Q: What does DFT (r2SCAN) give for Al2Ag7Sr3 (space group #166)?
A: The interband imaginary permittivity ε″ at 3 eV is 3.3 and the interband imaginary permittivity ε″ at 5 eV is 4.3.

Q: What does DFT (r2SCAN) give for Mn3Cr (space group #123)?
A: The logarithmic volume derivative of the magnetic moment is 0.67 and the bulk modulus is 82.4 GPa.

Task: estimate the DFT (r2SCAN) result for RuNiLa3 (space group #59).
Answer: logarithmic volume derivative of the magnetic moment 1.75 and bulk modulus 41.6 GPa

Q: What does DFT (r2SCAN) give for Ti2CuB2 (space group Cmmm)?
A: The volume-normalized absorption cross section of a small nanosphere in water (400–700 nm) is 14 μm²/μm³ and the volume-normalized absorption cross section of a small nanosphere in water (700–1350 nm) is 6.3 μm²/μm³.